Simulation summary

[DFT (PBEsol)] hydroxylated α-cristobalite SiO2(101) (single silanols, 4.9 OH/nm²), band of the Si-O stretch of OH bonded to Ga and Si (mixed with the Si-O stretch of OH bonded to Hf and Si; one mode per cell) at the reacting site after the step Ga-O-H* + HfCl4 → Ga-O-HfCl3* + HCl (earlier: GaMe3 binds at O-H and loses Me as CH4, then H2O replaces the grafted group's Me with OH, releasing CH4 (twice)), cell area 1.6 nm² (remark: such values missed their lab check in r2SCAN+rVV10; another conformer than in r2SCAN+rVV10; the product may have lower forms): vibrational frequency in the harmonic approximation = 802 cm⁻¹